Q³ α-cristobalite SiO2(101) surface (4.9 SiOH nm⁻²), band of the symmetric C-H stretch of CH3 bonded to Si (3 modes per cell) at the reacting site after the step O-H* + SiMe3(NMe2) → O-SiMe3* + HNMe2, 1.6 nm² surface cell / HSE06-D3(BJ) (remark: the product may have lower forms) / average length of the bonds undergoing the stretching vibration 1.094 angstrom